First-principles data

vdW-DF predicts that LaTi<sub>2</sub>Ir<sub>3</sub> in P4/mmm, #123 (remark: doubtful: it includes the strain energy of another functional's geometry) has a formation energy per atom of -0.81 eV/atom.

AM05 predicts that GaInB<sub>3</sub>As<sub>5</sub> in Cm, #8 (remark: doubtful: it includes the strain energy of another functional's geometry) has a formation energy per atom of 0.07 eV/atom.

PET-OMat-S (machine-learned potential) predicts that LiBC in P-6m2 has a formation energy per atom of -0.42 eV/atom.

AM05 gives TiIrGe in P-6m2 a formation energy per atom of -0.76 eV/atom.

r2SCAN gives Hf<sub>5</sub>ScRu<sub>4</sub>Ga<sub>2</sub> in I4/mmm, #139 a formation energy per atom of -0.69 eV/atom.

MS1 gives La<sub>2</sub>HfZrN<sub>2</sub>O<sub>4</sub> in C2, #5 (remark: doubtful: it includes the strain energy of another functional's geometry) a formation energy per atom of -2.94 eV/atom.

HSE06 gives NaAuTe in F-43m a formation energy per atom of -0.56 eV/atom.

PET-OMat-S (machine-learned potential) predicts that MnPt<sub>2</sub> in Immm, #71 (remark: not the ground state) has a formation energy per atom of -0.31 eV/atom.

PBEsol gives Ba<sub>2</sub>SrLa<sub>3</sub>N<sub>3</sub>O<sub>3</sub> in Cm, #8 (remark: doubtful: it relaxed to a cell whose proportions differ from the given one's by over 8%) a formation energy per atom of -1.98 eV/atom.

HSE06 gives ordered W<sub>0.5</sub>Mo<sub>0.5</sub>Pt in P4/mmm, #123 a formation energy per atom of -0.24 eV/atom.

r2SCAN+D3(BJ) predicts that zinc silicon nitride in R3m, #160 has a formation energy per atom of -0.72 eV/atom.

PET-OMat-S (machine-learned potential) gives Ti<sub>2</sub>TaNbC<sub>4</sub> in P2/m, #10 a formation energy per atom of -0.78 eV/atom.